Formula  Symmetry  Theory  net magnetization [μB per atom]
NbVO5  Pnma  r2SCAN  0.00